Computed values

(100) Cu$_{2}$NI surface (space group No. 5), d$_{slab}$ = 7.0 Å / PET-OMAD-S (machine-learned potential) / E$_{surf}$: 0.44 J/m2
(11-20) AlGaP$_{2}$ surface (space group No. 160), d$_{slab}$ = 5.8 Å / PET-OMat-S+D3(BJ) (machine-learned potential) / E$_{surf}$: 1.14 J/m2
(110) Co$_{2}$Fe$_{5}$ surface (space group No. 12), d$_{slab}$ = 7.7 Å / DFT-PBEsol / E$_{surf}$: 2.96 J/m2
ZrMoTe8 (space group P422), (100) surface, 19.7 Å film / revPBE (remark: doubtful: it includes the strain energy of another functional's geometry) / E$_{surf}$: 0.12 J/m2
(110) InBTeF$_{4}$ surface (space group No. 216), d$_{slab}$ = 13.6 Å / PET-MAD-S 1.6 (machine-learned potential) (remark: doubtful: the cells may differ in a second way, such as a distortion that only some of them made, so their differences needn't come from the stated change) / E$_{surf}$: -0.58 J/m2
LiNiO2 (space group I41/amd), (001) surface, 8.3 Å film / DFT-PBE / E$_{surf}$: 1.17 J/m2
(001) sodium thioantimonate surface (space group No. 217), d$_{slab}$ = 10.7 Å / PET-OMAD-S+D3(BJ) (machine-learned potential) / E$_{surf}$: 0.51 J/m2
(10-10) chromium gallium carbide MAX phase surface, d$_{slab}$ = 12.3 Å / DFT (r2SCAN) (remark: doubtful: it includes the strain energy of another functional's geometry) / E$_{surf}$: 2.11 J/m2
(110) Si$_{3}$C$_{2}$Ge surface (space group No. 20), d$_{slab}$ = 4.5 Å / DFT-PBEsol / E$_{surf}$: 1.31 J/m2
(110) Al$_{4}$Pt surface (space group No. 87), d$_{slab}$ = 8.8 Å / PET-OMAD-S (machine-learned potential) / E$_{surf}$: 0.81 J/m2
(10-10) alpha-mercury sulfide surface, d$_{slab}$ = 11.9 Å / SCAN (remark: doubtful: it includes the strain energy of another functional's geometry) / E$_{surf}$: 0.28 J/m2
(110) palladium surface (space group No. 225), d$_{slab}$ = 5.6 Å / MEAM (force field) / E$_{surf}$: 1.73 J/m2 [experiment: Pd (fcc, Fm-3m): mean surface energy 2.1 J/m²]